{"compound": "V_O defect in amorphous In-Ga oxide, In/Ga = 1/1", "system": "model 7 (180 atoms/cell)", "method": "HSE06 (relaxed in HSE06) + transition-state theory with r2SCAN prefactors", "remark": "a learned potential made the glass; not checked against measurements; corrected for the glass's own relaxation", "Arrhenius activation energy of the defect diffusivity (q = +2, 100–400 °C) [eV]": 1.23, "log₁₀(D₀ / cm² s⁻¹) for charge state +2, 100–400 °C": -3.0}
{"compound": "V_O defect in amorphous In-Zn oxide, In/Zn = 1/3", "system": "model 5 (153 atoms/cell)", "method": "HSE06 + transition-state theory with r2SCAN prefactors", "remark": "a learned potential made the glass; not checked against measurements", "Arrhenius activation energy of the defect diffusivity (q = +2, 100–400 °C) [eV]": 1.16, "log₁₀(D₀ / cm² s⁻¹) for charge state +2, 100–400 °C": -0.5}
{"compound": "V_O defect in amorphous In-Ga oxide, In/Ga = 2/1", "system": "model 3 (180 atoms/cell)", "method": "HSE06 + transition-state theory with r2SCAN prefactors", "remark": "a learned potential made the glass; not checked against measurements", "Arrhenius activation energy of the defect diffusivity (q = +2, 100–400 °C) [eV]": 1.29, "log₁₀(D₀ / cm² s⁻¹) for charge state +2, 100–400 °C": 0.1}
{"compound": "an O vacancy in amorphous In-Ga-Zn oxide (In:Ga:Zn = 4:2:3)", "system": "168-atom sample no. 2", "method": "HSE06 (relaxed in HSE06) + transition-state theory with r2SCAN prefactors", "remark": "a learned potential made the glass; not checked against measurements", "Arrhenius activation energy of the defect diffusivity (q = +2, 100–400 °C) [eV]": 1.18, "log₁₀(D₀ / cm² s⁻¹) for charge state +2, 100–400 °C": -1.0}
{"compound": "H_i defect in amorphous In-Zn oxide, cation ratio In:Zn = 1:2", "system": "model 6 (156 atoms/cell)", "method": "r2SCAN + transition-state theory", "remark": "a learned potential made the glass; the activation energy is too high, to judge by measurements", "Arrhenius activation energy of the defect diffusivity (q = +1, 100–400 °C) [eV]": 1.17, "log₁₀(D₀ / cm² s⁻¹) for charge state +1, 100–400 °C": -0.8}
{"compound": "V_O defect in amorphous In-Zn oxide, In/Zn = 2/1", "system": "model 5 (168 atoms/cell)", "method": "HSE06 (relaxed in HSE06) + transition-state theory with r2SCAN prefactors", "remark": "a learned potential made the glass; not checked against measurements; corrected for the glass's own relaxation", "Arrhenius activation energy of the defect diffusivity (q = +2, 100–400 °C) [eV]": 1.08, "log₁₀(D₀ / cm² s⁻¹) for charge state +2, 100–400 °C": -0.3}
{"compound": "V_O defect in amorphous In-Zn oxide, In/Zn = 5/1", "system": "model 5 (174 atoms/cell)", "method": "r2SCAN + transition-state theory", "remark": "a learned potential made the glass; not checked against measurements; corrected for the glass's own relaxation", "Arrhenius activation energy of the defect diffusivity (q = +2, 100–400 °C) [eV]": 1.00, "log₁₀(D₀ / cm² s⁻¹) for charge state +2, 100–400 °C": -2.1}
{"compound": "interstitial H in amorphous In-Ga-Zn oxide (In:Ga:Zn = 5:1:6)", "system": "162-atom sample no. 5", "method": "HSE06 + transition-state theory with r2SCAN prefactors", "remark": "a learned potential made the glass; the activation energy is too high, to judge by measurements", "Arrhenius activation energy of the defect diffusivity (q = +1, 100–400 °C) [eV]": 1.05, "log₁₀(D₀ / cm² s⁻¹) for charge state +1, 100–400 °C": -1.5}